DFT results

Calculations on BeCdO2 (I-42d) with r2SCAN+D3(BJ)-ATM (remark: without LO-TO splitting) yield a top zone-centre optical mode of 710 cm^-1. Calculations on TiPt₂S₂Se₄ (No. 12) (on the lattice of HfPt2S2Se4) with HSE06+D3(BJ) (remark: without LO-TO splitting) yield a top zone-centre optical mode of 328 cm^-1. Calculations on Ga4S4TeSe (Imm2) with DFT (PBEsol) (remark: without LO-TO splitting) yield a top zone-centre optical mode of 380 cm^-1. Calculations on NbAuAl2 (P4/mmm) (+2% biaxial strain in the (100) plane) with hybrid DFT (HSE06) (remark: without LO-TO splitting) yield a top zone-centre optical mode of 321 cm^-1. Calculations on Ti2CN4 (P-3m1) (on the lattice of Hf2CN4) with DFT (PBEsol) (remark: without LO-TO splitting) yield a top zone-centre optical mode of 1946 cm^-1. Calculations on K₂BaMo₂O₈ (No. 166) (+2% uniaxial strain along [1-100], other dimensions held) with DFT (r2SCAN) (remark: without LO-TO splitting) yield a top zone-centre optical mode of 917 cm^-1. Calculations on NbMo₃S₂Se₆ (No. 156) with rVV10 (remark: without LO-TO splitting) yield a top zone-centre optical mode of 401 cm^-1. With DFT (r2SCAN), we obtain for YTi2N3 (I4/mmm) (at 6 GPa) (remark: without LO-TO splitting) a top zone-centre optical mode of 627 cm^-1. Calculations on Tl₂CdZnF₆ (No. 123) with DFT (r2SCAN) (remark: without LO-TO splitting) yield a top zone-centre optical mode of 492 cm^-1. With DFT (PBEsol), we obtain for Cs₂SrCdCl₆ (No. 225) (-1.6% biaxial strain in the (110) plane) (remark: without LO-TO splitting) a top zone-centre optical mode of 291 cm^-1. With hybrid DFT (HSE06), we obtain for KRbLaYTe₄ (No. 10) (-1.6% biaxial strain in the (001) plane) (remark: without LO-TO splitting) a top zone-centre optical mode of 171 cm^-1. With DFT (r2SCAN), we obtain for GaAlBP₃ (No. 156) (at 8 GPa) (remark: without LO-TO splitting) a top zone-centre optical mode of 749 cm^-1.